DFT results

1. rhombohedral CuBiC₂O₆ (R3̄): SevenNet-0 (machine-learned potential) elastic constant C11 95.31 GPa, elastic constant C12 107.3 GPa, elastic constant C13 53.74 GPa, elastic constant C33 80.75 GPa, elastic constant C44 -7.31 GPa
2. trigonal CaZn₅O₆ (P3m1): rigid-ion Morse (force field) (remark: doubtful: the cell is unstable against strain in DFT) elastic constant C11 166.3 GPa, elastic constant C12 103.8 GPa, elastic constant C13 101.3 GPa, elastic constant C33 202.4 GPa, elastic constant C44 -14.05 GPa
3. face-centered cubic tungsten: PBEsol (remark: doubtful: the cell is unstable against strain in DFT) elastic constant C11 82.09 GPa, elastic constant C12 412.0 GPa, elastic constant C44 -128.6 GPa
4. SnPI (P3m1): vdW-DF2 (remark: doubtful: the cell is unstable against strain in DFT) elastic constant C11 26.81 GPa, elastic constant C12 48.48 GPa, elastic constant C13 16.96 GPa, elastic constant C33 26.88 GPa, elastic constant C44 -42.65 GPa